## (100) PtNiGe2 surface (Pmn21, #31), slab thickness = 5.3 Å
DFT-LDA results
nearest-neighbor distance averaged over all atoms: 2.346 Å
film thickness (nucleus to nucleus): 3.534 Å
minimum interatomic distance: 2.276 Å

## (110) TiGeSi surface (F222, #22), slab thickness = 8.5 Å
GGA-PBE results
nearest-neighbor distance averaged over all atoms: 2.547 Å
film thickness (nucleus to nucleus): 7.613 Å
minimum interatomic distance: 2.501 Å

## (10-10) PtCdAl2 surface (P-3m1, #164), slab thickness = 10.7 Å
GGA-PBEsol results
nearest-neighbor distance averaged over all atoms: 2.518 Å
film thickness (nucleus to nucleus): 8.071 Å
minimum interatomic distance: 2.421 Å

## (10-10) wurtzite AlN surface, slab thickness = 10.8 Å
GGA-PBE results
nearest-neighbor distance averaged over all atoms: 1.853 Å
film thickness (nucleus to nucleus): 8.974 Å
minimum interatomic distance: 1.779 Å

## W2SSe3 (P21/m), sheet, 2 layers
PBE+D3(BJ) results
nearest-neighbor distance averaged over all atoms: 2.472 Å
z_max − z_min of the atomic positions: 9.862 Å
average interlayer distance d: 6.396 Å

## HfZrSn2S8 (Pm), sheet, 1 layer
PBE+D3(BJ) results
nearest-neighbor distance averaged over all atoms: 2.539 Å
z_max − z_min of the atomic positions: 3.156 Å
unit-cell edge length a: 3.645 Å
b-axis length: 12.70 Å

## (11-20) ScInN2 surface (R-3m, #166), slab thickness = 8.1 Å
GGA-PBEsol results
nearest-neighbor distance averaged over all atoms: 2.167 Å
film thickness (nucleus to nucleus): 6.437 Å
minimum interatomic distance: 2.067 Å

## LiGaO2 (I41/amd), (001) surface, 10.7 Å film
GGA-PBEsol results
nearest-neighbor distance averaged over all atoms: 1.973 Å
film thickness (nucleus to nucleus): 8.937 Å
minimum interatomic distance: 1.916 Å

## (010) W3Ag2 surface (Fmmm, #69), slab thickness = 8.9 Å
GGA-PBEsol results
nearest-neighbor distance averaged over all atoms: 2.677 Å
film thickness (nucleus to nucleus): 6.915 Å
minimum interatomic distance: 2.567 Å

## (11-20) SnPbGe2 surface (P3m1, #156), slab thickness = 4.5 Å
GGA-PBE results
nearest-neighbor distance averaged over all atoms: 2.683 Å
film thickness (nucleus to nucleus): 2.957 Å
minimum interatomic distance: 2.662 Å

## (010) HfZrO4 surface (P21/m, #11), slab thickness = 5.4 Å
GGA-PBEsol results
nearest-neighbor distance averaged over all atoms: 2.048 Å
film thickness (nucleus to nucleus): 4.615 Å
minimum interatomic distance: 1.955 Å

## (001) MoCo2B4 surface (Immm, #71), slab thickness = 6.2 Å
GGA-PBEsol results
nearest-neighbor distance averaged over all atoms: 1.924 Å
film thickness (nucleus to nucleus): 4.431 Å
minimum interatomic distance: 1.794 Å

## (110) NbP surface (I41md, #109), slab thickness = 7.0 Å
GGA-PBEsol results
nearest-neighbor distance averaged over all atoms: 2.447 Å
film thickness (nucleus to nucleus): 5.952 Å
minimum interatomic distance: 2.376 Å

## (11-20) Zn5Se2Te3 surface (R3m, #160), slab thickness = 6.4 Å
GGA-PBE results
nearest-neighbor distance averaged over all atoms: 2.532 Å
film thickness (nucleus to nucleus): 4.790 Å
minimum interatomic distance: 2.417 Å

## (11-20) In4GaAs4Sb surface (R3m, #160), slab thickness = 4.3 Å
GGA-PBEsol results
nearest-neighbor distance averaged over all atoms: 2.558 Å
film thickness (nucleus to nucleus): 2.819 Å
minimum interatomic distance: 2.431 Å

## Ga3Al2P4As (Imm2), (100) surface, 5.9 Å film
GGA-PBE results
nearest-neighbor distance averaged over all atoms: 2.370 Å
film thickness (nucleus to nucleus): 4.558 Å
minimum interatomic distance: 2.337 Å

## (001) alpha-cristobalite SiO2 surface (P41212, #92), slab thickness = 6.9 Å
DFT-LDA results
nearest-neighbor distance averaged over all atoms: 1.574 Å
film thickness (nucleus to nucleus): 5.612 Å
minimum interatomic distance: 1.512 Å

## (010) In2GaP3 surface (Imm2, #44), slab thickness = 6.1 Å
GGA-PBEsol results
nearest-neighbor distance averaged over all atoms: 2.442 Å
film thickness (nucleus to nucleus): 4.327 Å
minimum interatomic distance: 2.405 Å

## (11-20) In2GaAlN4 surface (P3m1, #156), slab thickness = 5.1 Å
GGA-PBE results
nearest-neighbor distance averaged over all atoms: 1.937 Å
film thickness (nucleus to nucleus): 3.671 Å
minimum interatomic distance: 1.812 Å

## (11-20) Li5Al4 surface (P-3m1, #164), slab thickness = 6.7 Å
GGA-PBE results
nearest-neighbor distance averaged over all atoms: 2.706 Å
film thickness (nucleus to nucleus): 4.896 Å
minimum interatomic distance: 2.663 Å

## (11-20) In4AlP5 surface (R3m, #160), slab thickness = 6.1 Å
GGA-PBEsol results
nearest-neighbor distance averaged over all atoms: 2.471 Å
film thickness (nucleus to nucleus): 4.648 Å
minimum interatomic distance: 2.321 Å

## (110) RuFe2Ni surface (P4/mmm, #123), slab thickness = 6.3 Å
GGA-PBE results
nearest-neighbor distance averaged over all atoms: 2.479 Å
film thickness (nucleus to nucleus): 4.319 Å
minimum interatomic distance: 2.407 Å

## Hf2SSe3 (C2/m, #12), two-dimensional crystal, thickness of 3 layers
PBE+D3(BJ) results
nearest-neighbor distance averaged over all atoms: 2.613 Å
z_max − z_min of the atomic positions: 15.33 Å
average interlayer distance d: 6.052 Å

## HfSiO4 (F-43m), (110) surface, 8.7 Å film
GGA-PBEsol results
nearest-neighbor distance averaged over all atoms: 1.669 Å
film thickness (nucleus to nucleus): 8.677 Å
minimum interatomic distance: 1.544 Å

## (010) K2CuAs surface (Cmcm, #63), slab thickness = 7.6 Å
GGA-PBE results
nearest-neighbor distance averaged over all atoms: 2.742 Å
film thickness (nucleus to nucleus): 7.212 Å
minimum interatomic distance: 2.307 Å

## (101) YCo2B2 surface (I4/mmm, #139), slab thickness = 13.3 Å
GGA-PBE results
nearest-neighbor distance averaged over all atoms: 2.140 Å
film thickness (nucleus to nucleus): 11.97 Å
minimum interatomic distance: 1.902 Å

## TaWMoS6 (Cm), sheet, 1 layer
r²SCAN+D3(BJ) results
nearest-neighbor distance averaged over all atoms: 2.411 Å
z_max − z_min of the atomic positions: 3.113 Å
unit-cell edge length a: 3.240 Å
b-axis length: 16.82 Å

## (100) TiSi surface (Cmmm, #65), slab thickness = 9.1 Å
GGA-PBE results
nearest-neighbor distance averaged over all atoms: 2.631 Å
film thickness (nucleus to nucleus): 7.360 Å
minimum interatomic distance: 2.605 Å

## Fe, slab model of the (111) surface, thickness ~7 Å, Ni replacing the outermost Fe atoms
GGA-PBEsol results
nearest-neighbor distance averaged over all atoms: 2.350 Å
z_max − z_min of the atomic positions: 6.212 Å
distance from a substituent to the closest unsubstituted atom of the slab: 2.297 Å

## (11-20) Mg2PCl surface (P-6m2, #187), slab thickness = 9.0 Å
r2SCAN meta-GGA results
nearest-neighbor distance averaged over all atoms: 2.566 Å
film thickness (nucleus to nucleus): 7.504 Å
minimum interatomic distance: 2.533 Å

## (100) InGa2N3 surface (Cmc21, #36), slab thickness = 9.9 Å
GGA-PBEsol results
nearest-neighbor distance averaged over all atoms: 1.934 Å
film thickness (nucleus to nucleus): 8.499 Å
minimum interatomic distance: 1.837 Å

## (110) MoGeSi surface (I4mm, #107), slab thickness = 7.0 Å
GGA-PBE results
nearest-neighbor distance averaged over all atoms: 2.581 Å
film thickness (nucleus to nucleus): 4.909 Å
minimum interatomic distance: 2.526 Å